Formula  Symmetry  Method  Remark  Hole mass (harmonic mean over directions) [m_e]
lithium cyanide  Pnma  GGA-PBEsol  doubtful  6.204